First-principles data

[r2SCAN] Ba5CAs2 (P1): density = 4.48 g/cc, energy relative to competing phases = 28 meV atom⁻¹, E_coh = 3.79 eV atom⁻¹, DOS at EF = 0.22 per eV per atom
[r2SCAN] Nb₆C (P3̄m1): ΔHf = 0.02 eV atom⁻¹
[r2SCAN] Fe₃Rh₄In (Im3̄m): relative increase in magnetic moments upon 1% volume expansion = 0.24 %
[r2SCAN+rVV10] CoNi₂Zn₂P₂S₂ (Pmm2): ΔHf = -0.51 eV atom⁻¹
[G0W0@r2SCAN] Rb₆As₂TeSe₃S₄ (P2₁/m), start: r²SCAN: minimum over k of Ec(k) − Ev(k) in r2SCAN-based G0W0 = 3.69 eV, G₀W₀/r²SCAN gap difference Eg(direct) − Eg(fundamental) = 0.00 eV
[r2SCAN] RuAl₂Sn₄ (C2): density = 5.82 g/cc, energy relative to competing phases = 126 meV atom⁻¹, E_coh = 3.99 eV atom⁻¹, DOS at EF = 0.23 per eV per atom
[r2SCAN] BaLa5Ga3 (Pnma), no spin: mean atomic volume = 32.3 Å³/atom
[r2SCAN+rVV10] Ge₂WO₇ (P2₁/c): mean atomic volume = 10.4 Å³/atom
[r2SCAN+rVV10] WOSe (Pbca): calculated bandgap = 0.88 eV
[r2SCAN] Cu₂MoO₃ (P2₁/m): ΔHf = -1.34 eV atom⁻¹
[r2SCAN+rVV10] SnNb₂O₇ (Cmmm): calculated minimum direct band gap = 2.58 eV
[r2SCAN+U] NaVO(AsO₄) (P2₁/c): density = 4.03 g/cc, energy relative to competing phases = -58 meV atom⁻¹